Compound, Symmetry, System, Functional, Remark, Result
monoclinic IGZO, No. 10, "Ga-on-Zn antisite defect next to a Zn-on-Ga antisite defect (Ga_Zn–Zn_Ga), cation-ordered structure, total magnetic moment 1 μB for q = +1 and 0 μB for q = 0, metastable configuration at q = 0", HSE06, from an extrapolated curve; such values missed their lab check, energy released on relaxing charge state +1 from the equilibrium geometry of charge state 0 to its own 0.62 eV; Huang–Rhys factor S for relaxation in charge state +1 from the geometry of charge state 0 19
amorphous In-Ga oxide (In:Ga = 2:1), -, "O atom (bonded to 4 In; to 4 In and 1 Ga without the defect; 2.60 Å from the defect) at an O vacancy with one H 4.1 Å away (charge -1; as H on metal; the missing O was bonded to 1 In and 2 Ga; the metals nearest to the vacant site are In at 1.6 Å, In at 1.6 Å, In at 2.9 Å, In at 3.2 Å and Ga at 3.5 Å)", LAK on r2SCAN geometries, "such values missed their lab check; a learned potential made the glass; metals trap two of the electrons, and in HSE06 such forms are almost never as stable as charge +1", ¹⁷O quadrupolar coupling constant C_Q 1.89 MHz
amorphous In-Ga-Zn oxide (In:Ga:Zn = 2:1:3), -, "O atom (bonded to 1 In, 1 Ga and 1 Zn; 3.88 Å from the defect) at an O vacancy holding one H (charge +1; as H on metal; the missing O was bonded to 1 In and 2 Zn; nearest metals Zn at 1.8 Å, In at 2.0 Å, Zn at 2.6 Å, Zn at 3.4 Å and Zn at 3.4 Å)", r2SCAN, such values missed their lab check; a learned potential made the glass, ¹⁷O quadrupolar coupling constant C_Q 4.94 MHz; asymmetry parameter η of the electric field gradient tensor 0.50
BPSG oxide with atomic ratios B/Si = 3/14 and P/Si = 2/14 (simulation cell Si28B6P4O75), -, "reaction P-O + H2S → P-SH + H-O of one molecule with one P-O bond, for one 1.58 Å P–O bond chosen for a low-energy transition state, attacked P bonded to 4 O, leaving O bonded to 1 P and 1 Si with a bond angle of 131°", r2SCAN+rVV10, the glass is a bond-switching model, zero-point shift in the energy of the molecular precursor state at the bond (free gas and empty glass as reference) 0.06 eV; ΔZPE of reaction (vs. free molecule + bare glass) 0.14 eV